Computed values

Task: estimate the DFT-HSE06 result for substitutional Si on the Al site (Si_Al) in corundum (Al2O3) (charge 0, spin 1/2, about C3 symmetry, nucleus: Al with 6 O at 1.85 to 1.97 Å, 3.14 Å from the atom with the most spin, mean of 3 alike) (remark: this charge is never the stable one; the isotropic part lacks core polarization).
Answer: smallest-magnitude principal component of A(²⁷Al) 6.24 MHz, intermediate-magnitude principal value of the ²⁷Al hyperfine tensor 6.73 MHz and largest-magnitude principal value of the ²⁷Al hyperfine tensor 8.21 MHz

Q: What does DFT-HSE06 give for interstitial H in wurtzite AlN in P63mc (charge 0, spin 1/2, about C3v symmetry, nucleus: Al with 4 N at 1.88 to 1.90 Å, 3.69 Å from the atom with the most spin, mean of 3 alike) (remark: this charge is never the stable one; the isotropic part lacks core polarization)?
A: The smallest-magnitude principal component of A(²⁷Al) is 4.61 MHz, the intermediate-magnitude principal value of the ²⁷Al hyperfine tensor is 5.02 MHz and the largest-magnitude principal value of the ²⁷Al hyperfine tensor is 6.60 MHz.